First-principles data

When the (010) intermetallic CuAl₃ surface (R-3m) (t_film = 8.4 Å) is calculated with GGA-PBEsol, the mean distance to the closest neighbouring atom is 2.573 Å, the film thickness measured between the outermost atomic centers is 6.879 Å and the smallest interatomic separation is 2.447 Å.
When the (110) surface of ScTaGe₄ (scandium tantalum germanide) (F222) (t_film = 6.7 Å) is calculated with GGA-PBE, the mean distance to the closest neighbouring atom is 2.592 Å, the film thickness measured between the outermost atomic centers is 6.299 Å and the smallest interatomic separation is 2.535 Å.
We ran GGA-PBE on a (0001) film of AlN (about 15 Å thick, with Sc for the outermost Al) and found that its mean distance to the closest neighbouring atom is 1.915 Å, its out-of-plane distance between the outermost atoms is 12.85 Å and its nearest-neighbor distance between a substituted site and the rest of the film is 1.915 Å.
We ran GGA-PBE on the (100) surface of NaAuO2 (C2/m) (6.0 Å film) and found that its mean distance to the closest neighbouring atom is 2.143 Å, its film thickness measured between the outermost atomic centers is 3.775 Å and its smallest interatomic separation is 2.050 Å.
We ran LDA on the (11-20) surface of CdNiO₂ (cadmium nickel oxide) (P3m1) (t_film = 9.8 Å) and found that its mean distance to the closest neighbouring atom is 1.917 Å, its film thickness measured between the outermost atomic centers is 8.786 Å and its smallest interatomic separation is 1.785 Å.
When the (010) surface of Au₂O₃ (gold sesquioxide) (Fdd2) (t_film = 13.0 Å) is calculated with GGA-PBE, the mean distance to the closest neighbouring atom is 1.992 Å, the film thickness measured between the outermost atomic centers is 11.75 Å and the smallest interatomic separation is 1.962 Å.
When the (110) surface of LiLu2Pt (Fm-3m) (4.8 Å film) is calculated with r²SCAN, the mean distance to the closest neighbouring atom is 2.799 Å, the film thickness measured between the outermost atomic centers is 2.872 Å and the smallest interatomic separation is 2.715 Å.
We ran GGA-PBE on the (110) surface of PtPdSi (F-43m) (4.1 Å film) and found that its mean distance to the closest neighbouring atom is 2.424 Å, its film thickness measured between the outermost atomic centers is 2.183 Å and its smallest interatomic separation is 2.403 Å.
We ran GGA-PBE on a (110) slab of TiN (titanium(III) nitride) (about 8 Å thick, with hafnium in place of the outermost titanium) and found that its mean distance to the closest neighbouring atom is 2.108 Å, its out-of-plane distance between the outermost atoms is 6.263 Å and its nearest-neighbor distance between a substituted site and the rest of the film is 2.132 Å.
We ran rev-vdW-DF2 on a nanosheet of MoSeTe (P6₃mc) (N = 2 layers) and found that its mean distance to the closest neighbouring atom is 2.606 Å, its out-of-plane distance between the outermost atoms is 10.29 Å and its average layer-to-layer distance is 6.807 Å.
When the (100) SrPbZrTiO₆ surface (I-4) (t_film = 8.6 Å) is calculated with GGA-PBE, the mean distance to the closest neighbouring atom is 2.061 Å, the film thickness measured between the outermost atomic centers is 7.783 Å and the smallest interatomic separation is 1.762 Å.
We ran GGA-PBEsol on the (11-20) PdPtSbBi surface (P3m1) (t_film = 8.4 Å) and found that its mean distance to the closest neighbouring atom is 2.664 Å, its film thickness measured between the outermost atomic centers is 6.859 Å and its smallest interatomic separation is 2.605 Å.
We ran GGA-PBEsol on the (100) surface of Sn3Si2CGe4 (Imm2) (8.0 Å film) and found that its mean distance to the closest neighbouring atom is 2.282 Å, its film thickness measured between the outermost atomic centers is 7.374 Å and its smallest interatomic separation is 1.788 Å.
When the (11-20) surface of MoRu (P-6m2) (9.6 Å film) is calculated with GGA-PBEsol, the mean distance to the closest neighbouring atom is 2.583 Å, the film thickness measured between the outermost atomic centers is 7.965 Å and the smallest interatomic separation is 2.539 Å.
When a nanosheet of Sn₃SeS₅ (R3) (N = 2 layers) is calculated with PBE+D3(BJ), the mean distance to the closest neighbouring atom is 2.593 Å, the out-of-plane distance between the outermost atoms is 8.985 Å and the average layer-to-layer distance is 5.872 Å.
When a nanosheet of Sb₂Te₃ (diantimony tritelluride) (Pnma) (1 layer thick) is calculated with PBE+D3(BJ), the mean distance to the closest neighbouring atom is 2.913 Å, the out-of-plane distance between the outermost atoms is 6.621 Å, the cell parameter a is 4.229 Å and the b-axis length is 10.24 Å.